formula; space group; case; functional; remark; result
cubic Cu; Fm-3m; substitutional Al-Al pair on Cu sites, supercell of 108 sites, pair distance 3.58 Å, ideal sites 3.57 Å apart, 4 shared host neighbours; RPBE on rescaled r2SCAN geometries; "the same calculation in r2SCAN missed its lab check on indium's pairs in Cu and Ag; may not be converged with the k-mesh"; binding energy Eb (positive values indicate an attractive interaction) 0.013 eV
wurtzite AlN with Y on 8.33% of the cation sites; -; (0001) film at +1% biaxial strain, one quasi-random Al44Y4N48 cell; r²SCAN; not checked against measurements; "a-axis lattice constant 3.202 Å; lattice constant c 4.993 Å"
OH-terminated amorphous SiO2 (4.1 OH nm⁻²); -; reaction O-H* + CCTBA → O-Co2(CO)6(C6H10·H)* (CCTBA = dicobalt hexacarbonyl tert-butylacetylene), surface cell area 1.45 nm², p = 10 Pa; transition-state theory on HSE06-D3(BJ)//r2SCAN+rVV10; "r2SCAN+rVV10 missed its lab check on sticking probabilities; one patch of a glass that a learned potential made; the adsorbed and transition states count from slightly different forms of the surface; the reference surface relaxed to a lower form; the slab has a lower form; with estimated vibrations"; log k (base 10, k in s⁻¹) for the surface reaction from the adsorbed state at 250 °C 0.0
monoclinic HfO2; P21/c; interstitial H next to interstitial N, net spin 1 μB at charge +3 and 0 μB at charge +2, in a metastable form at charge +2; HSE; "the pair isn't bound at some charges; other motions may carry the capture; such barriers missed their lab check, and real ones can be far lower"; nonradiative electron capture barrier in the Marcus approximation, charge state +3 before capture 0.49 eV
Si dangling bond (backed by two N and one O) with added H near the interface of Si2N2O on Si(001); -; a-Si2N2O side of interface 1, d = 3.5 Å; HSE; "one site in one model; a lower structure may be missing; not checked against measurements"; "dissociation energy for release of a free H atom, defect charge q = 0 in both initial and final states 4.08 eV; binding energy Eb with respect to a free H atom (EF at the Si VBM, Eb > 0 if bound) 4.08 eV; binding energy relative to an isolated H atom with the Fermi level at Si midgap (positive = bound) 4.08 eV; Eb vs. free H atom (EF = EC of Si, positive if bound) 4.08 eV"
hexagonal Ru; P63/mmc; N interstitial defect (N_i), at 1 bar N2, assuming no compound formation; RPBE on rescaled r2SCAN geometries; the same calculation in r2SCAN missed its lab check on heats of solution; "log₁₀ ceq (dissolved N atoms per host atom, T = 100 °C) -33.0; log₁₀ ceq (dissolved N atoms per host atom, T = 400 °C) -20.3; log₁₀ ceq (dissolved N atoms per host atom, T = 800 °C) -14.3"
amorphous 1:1:4 indium-gallium-zinc oxide; -; "O atom (neighbours Ga at 1.85 Å (which has 3 O), Ga at 1.85 Å (4 O), Zn at 1.99 Å (4 O); 3.13 Å from the defect) at an O vacancy (charge +1; the missing O was bonded to 1 Ga and 2 Zn; nearest metals Ga at 1.8 Å, Zn at 2.0 Å, Zn at 2.3 Å, Zn at 3.1 Å and Zn at 3.1 Å)"; LAK on r2SCAN geometries; "not checked against measurements; a learned potential made the glass; this form is never the stable one in HSE06"; "A_iso(¹⁷O) -45.2 MHz; ¹⁷O hyperfine principal value (smallest in magnitude) -34.8 MHz; intermediate-magnitude principal value of the ¹⁷O hyperfine tensor -35.2 MHz; largest-magnitude principal component of the oxygen-17 hyperfine interaction -65.6 MHz"
W; Im-3m; free-standing 1.35 nm thick (110) film, 6 atomic layers; r²SCAN; -; "geometry-optimised interlayer separation (layers 1 and 2 from the top) 2.159 Å; geometry-optimised interlayer separation (layers 2 and 3 from the top) 2.254 Å; geometry-optimised interlayer separation (layers 3 and 4 from the top) 2.239 Å"
amorphous InGaZnO4; -; "O atom (bonded to 2 In and 2 Ga; 2.88 Å from the defect) at interstitial H (charge -1; as a hydroxyl; nearest metals In at 2.6 Å, Zn at 2.6 Å, Ga at 2.7 Å, In at 2.7 Å and In at 2.7 Å)"; r²SCAN; "such values missed their lab check; a learned potential made the glass; metals trap two of the electrons, and in HSE06 such forms are almost never as stable as charge +1"; "¹⁷O quadrupolar coupling constant C_Q 2.02 MHz; ηQ 0.61"
the aqueous cleavage of the Y-O bond of YF2(H2O)-OY(OH)2(H2O) (a cluster model of Y2O3) by HF; -; 3 further explicit waters, etchant at 1 mol/L, a path on which the metal first binds the new group; ωB97M-V/C-PCM//B3LYP-D4; "this method missed its lab check; includes the metal's uptake of water; the metal may hold too few waters; forms with a further bridge, which can be much lower, were left out"; "G_rel of the reactant complex (RC) at 25 °C, with the infinitely separated reactants set to zero -145.6 kJ mol⁻¹; free energy of the Y–F bond-forming transition state TS1 relative to the isolated reactants at 25 °C -134.4 kJ mol⁻¹; Gibbs free energy at 25 °C of intermediate Int1 (after the metal binds a new ligand other than water, before bond cleavage) referenced to the infinitely separated reactants -169.0 kJ mol⁻¹; Gibbs energy of the 2nd intermediate with respect to the infinitely separated reactants at 25 °C (bond retained, new group other than water coordinated to the metal) -109.1 kJ mol⁻¹; free energy at 25 °C of the third activated complex (cleavage of the Y-O bond) with the separated reactants taken as zero -106.5 kJ mol⁻¹; free energy of the product complex with respect to the isolated reactants at 25 °C -89.1 kJ mol⁻¹"
clean TiN(100); -; "surface Ti atom (bonded to 5 N, and to F of the adsorbate; 0.2 Å above the adsorbate-free surface's top heavy atom) beside the adsorbed product of the step MoF6 → MoF5* + F*, at a coverage of 0.86/nm²"; r2SCAN ΔSCF on r2SCAN+rVV10 geometries; "its lab check passed, but had no case like this; the program warned about the relaxation's electronic state; may be in another magnetic state; the product may have lower forms"; Ti 2p3/2 BE shift from the substrate line (initial-state part only) 0.83 eV
bond scission of adsorbed CH2N that gives HCN* and H* on nickel (111); -; -; r2SCAN+rVV10//rev-vdW-DF2; not checked against measurements; energy of reaction with all species adsorbed separately -0.13 eV
gaseous Al2(C2H7N2)2(Me)4 (C2H7N2 has SMILES CN(C)[NH-]); -; from the crystal with space group P-1, 1 formula unit per primitive cell, hypothetical packing copied from the Ga analogue; rev-vdW-DF2; -; "electric dipole moment 0.00 D; lowest harmonic frequency ω_min 3 cm-1; mean Al-C bond length 1.972 Å; mean Al-N bond length 1.987 Å"
reaction Si(CH3)(N(CH3)2)* → SiN(CH3)2* + CH3* on Mo(110); -; -; r2SCAN+rVV10//rev-vdW-DF2; the same calculation in rev-vdW-DF2 missed its lab check; transition-state energy relative to the adsorbed reactant 0.92 eV
a-In-Zn-O (In:Zn = 1:2) containing an H_i defect; -; independent structural model 4 with 156 atoms; DD-PBE0; "a learned potential made the glass; the activation energy is too high, to judge by measurements"; long-range migration barrier from the lowest-energy site, charge state +1 1.20 eV
4H-SiC; P63mc; Ni at the C position (Ni_C), 4H structure, nickel relaxes away from the quasi-cubic carbon site to resemble an interstitial next to a vacancy, net charge +2, 1 × 10^20 defects/cm^3, ignoring scattering by free carriers, mean over all directions; HSE06 (partly with r2SCAN force constants) + T-matrix and Boltzmann transport; "the same calculation in r2SCAN missed its lab check on dopants that give free carriers; the defect's scattering is probably a little low; from a small supercell, whose images affect the defect strongly"; "lattice thermal conductivity reduction at room temperature 70 %; thermal resistivity increment ΔW (300 K) 4.9 m K/kW"
loss of H⁺ from [MoO2(C4H4O6)(OH)(H2O)]⁻ to give [MoO2(C4H3O6)(OH)(H2O)]²⁻ in aqueous solution; -; ligand, in any protonation state: L-tartrate; PBE0-D3(BJ)/SMD//B3LYP-D4 with 12 explicit outer waters; "the same calculation in ωB97M-V/SMD missed its lab check; the method's mean absolute error on like measurements is 2.2 log units"; acid dissociation constant (pKa) at 25 °C 0.4
Si-I; -; Mg substitutional (Mg_Si), M_tot = 2 μ_B at q = 0, M_tot = 1 μ_B at q = -1; r²SCAN; "the spin is unsure; such values missed their lab check"; PL FWHM (0 K, hole capture, initial charge -1) 0.08 eV
conversion of adsorbed Rh(CH2CHCH2)2 and adsorbed hydrogen into adsorbed Rh(CH2CHCH2) and adsorbed CH3CHCH2 on Al/Rh-terminated RhAl(110); -; -; harmonic transition-state theory on rev-vdW-DF2; this method missed its lab check on barriers; "base-10 logarithm of the per-site forward rate constant in s⁻¹ at 200 °C and unit coverages 4.1; base-10 logarithm of the per-site forward rate constant in s⁻¹ at 300 °C and unit coverages 5.8; base-10 logarithm of the per-site forward rate constant in s⁻¹ at 400 °C and unit coverages 7.0; log10 of the reverse rate coefficient in s⁻¹ per surface site at 300 °C, for unit coverages of the reacting species 7.7"
gaseous SnMe2I; -; name: iododimethyltin; PBE0-D3(BJ)//ωB97X-D3(BJ); "not checked against measurements; probably a little low, as the bonds to iodine come out too short"; "VEA 1.60 eV; anion vertical electron detachment energy (VEDE) 2.70 eV"
O at the Cu(111)/3C-SiC(111) coincidence interface with Si-terminated SiC; -; solute coverage 1 atom per 0.72 nm², 13:9 coincidence cell, 13.9° rotation, SiC strained -1.4% and -1.4%; GGA-PBEsol; "the same calculation in r2SCAN missed its lab check; an idealized interface, with no sites tried inside the SiC; the conductor would break within itself first"; ΔW_sep per solute atom (Rice-Wang), solute on the Cu fracture surface, negative for embrittlement 0.43 eV
the reaction Al(N(CH3)2)(EtCp)* → Al(N(CH3)2)* + (EtCp)* on Al-terminated RuAl(100); -; -; rev-vdW-DF2; this method missed its lab check; transition-state energy relative to the adsorbed reactant 0.57 eV
cubic GaAs; F-43m; Mg substituting for Ga at an intrinsic stacking fault (ISF) on (111), net charge -1, measured from its energy in the bulk on whichever side of the polar fault is lower in energy; PBEsol on rescaled r2SCAN geometries (VASP); "not checked against measurements; uncertain by about 0.005 eV from the potential step across the fault"; "site energy ΔE in a hexagonal (h) stacking environment, 0.4 Å from the centre of the planar defect towards the cation-terminated face -0.038 eV; E_site (hexagonal stacking, 2.9 Å from the fault midplane toward the anion face) -0.025 eV"
EtSH adsorbed on hydroxylated hexagonal La2O3(0001), with 10.0 OH per nm²; -; 0.83 intact molecules per nm²; r2SCAN+rVV10; "one of several forms of this termination; the surface is metastable, as it has a lower form; at best metastable, as a reacted form is lower in r2SCAN+rVV10"; "shortest interfacial S-La bond, adsorbate S to substrate La 3.58 Å; shortest H···O hydrogen-bond distance (adsorbate S-H donor) 1.96 Å; largest change in sulfur-hydrogen bond length on adsorption 0.024 Å; largest change in sulfur-carbon bond length on adsorption 0.010 Å"